DFT results

At the DFT-HSE06 level, the ordered Hg<sub>0.2</sub>Zn<sub>0.8</sub>S<sub>0.8</sub>Se<sub>0.2</sub>(100) surface in #44 (5.8 Å slab) shows a computed band gap E<sub>g</sub> of 2.61 eV.
At the DFT-PBEsol level, a (110)-oriented film of RbScO<sub>2</sub> (~10 Å thick, indexed on the ordered crystal's axes, outermost Rb replaced by Na) shows a computed band gap E<sub>g</sub> of 2.93 eV.